DFT results

We ran MACE-MPA-0 (machine-learned potential) on In1 S1 Sc2 in R3m (+2.25% shear strain between [0001] and [1-100]) and found that its strain-induced change in total energy is 1.542 meV per atom and its shear component of the stress tensor is 1.044 GPa.
When Cr5Ge3C in P63/mcm (-3.6% uniaxial strain along [0001]) is calculated with PET-OMat-S (machine-learned potential), the strain-induced change in total energy is 12.68 meV per atom and the tension-positive uniaxial stress is -9.608 GPa.
When LuNiGa5 in P4/mmm (+3% biaxial strain in the (001) plane) is calculated with PET-MAD-S 1.6 (machine-learned potential), the strain-induced change in total energy is 12.89 meV per atom and the average in-plane stress (tensile positive) is 3.970 GPa.
When Al3 Ga1 Mg2 O8 in R3m (+2.4% biaxial strain in the (10-10) plane) is calculated with SevenNet-l3i5 (machine-learned potential), the strain-induced change in total energy is 11.71 meV per atom and the average in-plane stress (tensile positive) is 7.644 GPa.
When Ag1 Pd5 in C2/m (+2% biaxial strain in the (001) plane) is calculated with PET-OMat-S (machine-learned potential), the strain-induced change in total energy is 8.844 meV per atom and the average in-plane stress (tensile positive) is 4.240 GPa.
We ran rVV10 on C2 N2 Te3 in Pnma (+3.6% biaxial strain in the (100) plane, other dimensions held) and found that its strain-induced change in total energy is 5.853 meV per atom and its average in-plane stress (tensile positive) is 0.902 GPa.
We ran EAM (force field) on Fe in Fm3̄m (+0.5% uniaxial strain along [111]) and found that its strain-induced change in total energy is 0.023 meV per atom and its tension-positive uniaxial stress is 0.132 GPa.
When Co2 Ni3 Pt1 in P3m1 (-3.6% biaxial strain in the (0001) plane) is calculated with EAM (force field), the strain-induced change in total energy is 36.44 meV per atom and the average in-plane stress (tensile positive) is -15.25 GPa.
When La4Ti3O12 in R-3 (+3.6% shear strain between [11-20] and [1-100]) is calculated with MACE-MPA-0+D3(BJ) (machine-learned potential), the strain-induced change in total energy is 4.267 meV per atom and the shear component of the stress tensor is 3.108 GPa.
We ran non-SCC DFTB (tight binding) on O2 Si1 in P1 (+1% uniaxial strain along [100]) and found that its strain-induced change in total energy is 0.546 meV per atom and its tension-positive uniaxial stress is 1.087 GPa.
We ran PET-OMat-S (machine-learned potential) on Co1 Mo1 Ti1 W1 in Imm2 (+0.5% uniaxial strain along [010]) and found that its strain-induced change in total energy is 0.183 meV per atom and its tension-positive uniaxial stress is 0.832 GPa.
When MgSc2Fe in P4/mmm (-1% biaxial strain in the (001) plane) is calculated with HSE12, the strain-induced change in total energy is 2.194 meV per atom and the average in-plane stress (tensile positive) is -1.775 GPa.
We ran BEEF-vdW on Al1 Ni4 Si3 Y2 in P4̄m2 (-1.6% biaxial strain in the (001) plane) and found that its strain-induced change in total energy is 4.331 meV per atom and its average in-plane stress (tensile positive) is -2.739 GPa.
We ran r²SCAN+rVV10 on Cs2CoSeSF in Cm (-1% uniaxial strain along [11-20]) and found that its strain-induced change in total energy is 0.549 meV per atom and its tension-positive uniaxial stress is -0.784 GPa.
When S7 Sn4 Te1 in P3m1 (+1.5% biaxial strain in the (0001) plane) is calculated with rVV10, the strain-induced change in total energy is 3.816 meV per atom and the average in-plane stress (tensile positive) is 1.591 GPa.
We ran DFT-PBEsol on Pb6 S5 Se1 in C2/m (+1.6% uniaxial strain along [100], other dimensions held) and found that its strain-induced change in total energy is 1.960 meV per atom and its tension-positive uniaxial stress is 1.537 GPa.
When Sr2Rh2GeSi in P4mm (-3% biaxial strain in the (001) plane) is calculated with DFT (LDA) (remark: doubtful: it relaxed to a cell whose proportions differ from the given one's by over 8%), the strain-induced change in total energy is 16.64 meV per atom and the average in-plane stress (tensile positive) is -4.303 GPa.
When Al1 Pd2 Pt2 in I4/mmm (+3% uniaxial strain along [100], other dimensions held) is calculated with MACE-MPA-0 (machine-learned potential), the strain-induced change in total energy is 10.45 meV per atom and the tension-positive uniaxial stress is 6.994 GPa.
When Te2SeSO8 in Cm (-0.8% uniaxial strain along [100]) is calculated with MACE-MPA-0 (machine-learned potential), the strain-induced change in total energy is 0.234 meV per atom and the tension-positive uniaxial stress is -0.568 GPa.
When Ta5 W3 in P4/mmm (-2.4% uniaxial strain along [001]) is calculated with EAM (force field), the strain-induced change in total energy is 6.240 meV per atom and the tension-positive uniaxial stress is -4.786 GPa.
When In4NP2As in Pm (-3% biaxial strain in the (100) plane) is calculated with DFT-PBEsol, the strain-induced change in total energy is 20.23 meV per atom and the average in-plane stress (tensile positive) is -4.751 GPa.
We ran PET-OMAD-S (machine-learned potential) on h-ZrRuP (-0.5% biaxial strain in the (11-20) plane) and found that its strain-induced change in total energy is 0.880 meV per atom and its average in-plane stress (tensile positive) is -1.854 GPa.
When Ir1 O12 Y6 in R3̄ (+1.5% uniaxial strain along [0001]) is calculated with MACE-MPA-0 (machine-learned potential), the strain-induced change in total energy is 1.714 meV per atom and the tension-positive uniaxial stress is 2.599 GPa.
When In1 N1 (+2.25% biaxial strain in the (0001) plane, other dimensions held) is calculated with DFT-PBEsol (remark: doubtful: two programs disagree under PBEsol), the strain-induced change in total energy is 14.36 meV per atom.